First-principles data

[HSE06+BSE] orthorhombic lanthanum lutetium oxide (LaLuO₃) in Pnma (remark: doubtful): binding energy of the lowest direct exciton = 0.528 eV, energy of the lowest bright exciton = 5.784 eV, refractive index at 589 nm with excitons = 2.087
[HSE06+BSE] RaGa2H6 in R3m: binding energy of the lowest direct exciton = 0.760 eV, energy of the lowest bright exciton = 2.731 eV, refractive index at 589 nm with excitons = 2.200
[HSE06+BSE] monoclinic Br₂Cl₄CsLiSn in C2: binding energy of the lowest direct exciton = 2.078 eV, energy of the lowest bright exciton = 2.596 eV
[HSE06+BSE] monoclinic Be₂Br₃I in Cm: binding energy of the lowest direct exciton = 1.462 eV, energy of the lowest bright exciton = 5.394 eV, refractive index at 589 nm with excitons = 1.917
[G0W0+BSE] RbC2N2Br in C2/m, -0.75% biaxial strain in the (001) plane: binding energy of the lowest direct exciton = 3.086 eV, energy of the lowest bright exciton = 6.210 eV, refractive index at 589 nm with excitons = 1.563
[HSE06+BSE] M-yttrium tantalate, +2% axial strain in the [100] direction: binding energy of the lowest direct exciton = 0.844 eV, energy of the lowest bright exciton = 5.474 eV, refractive index at 589 nm with excitons = 2.154
[HSE06+BSE] monoclinic Nb₂O₈SiSr in C2/m: binding energy of the lowest direct exciton = 1.713 eV, energy of the lowest bright exciton = 4.904 eV, refractive index at 589 nm with excitons = 1.881
[HSE06+BSE] monoclinic calcium scandate (CaSc₂O₄) in P2₁/m: binding energy of the lowest direct exciton = 0.868 eV, refractive index at 589 nm with excitons = 2.007
[HSE06+BSE] monoclinic CsFH in C2/m, ε = +1.5% along [100], all other strain components zero: binding energy of the lowest direct exciton = 1.367 eV, energy of the lowest bright exciton = 5.970 eV, refractive index at 589 nm with excitons = 1.560
[G0W0+BSE] monoclinic calcium tellurate (CaTeO₄) in P2/c, constrained to the CaWO₄ lattice: binding energy of the lowest direct exciton = 0.997 eV, refractive index at 589 nm with excitons = 1.862
[HSE06+BSE] rhombohedral KScSe₂ in R3̄m, constrained to the KScS₂ lattice: binding energy of the lowest direct exciton = 0.333 eV
[HSE06+BSE] 2H-CuO₂Y, pressurized to 2.5 GPa: binding energy of the lowest direct exciton = 0.849 eV, refractive index at 589 nm with excitons = 2.370
[HSE06+BSE] tetragonal strontium peroxide (SrO₂) in P4₂/mnm: binding energy of the lowest direct exciton = 2.878 eV
[HSE06+BSE] cubic Ba₂GaNbO₆ in Fm3̄m, under biaxial strain of +3% in the (111) plane: binding energy of the lowest direct exciton = 0.732 eV, refractive index at 589 nm with excitons = 2.297
[HSE06+BSE] rhombohedral LaO₆Sr₂Ta in R3̄ (remark: doubtful): binding energy of the lowest direct exciton = 0.778 eV, energy of the lowest bright exciton = 4.854 eV, refractive index at 589 nm with excitons = 2.135
[HSE06+BSE] zircon-type yttrium orthovanadate: binding energy of the lowest direct exciton = 1.082 eV, energy of the lowest bright exciton = 3.924 eV, refractive index at 589 nm with excitons = 2.118; vs experiment: refractive index = 2.1 (tetragonal, single crystal, average index)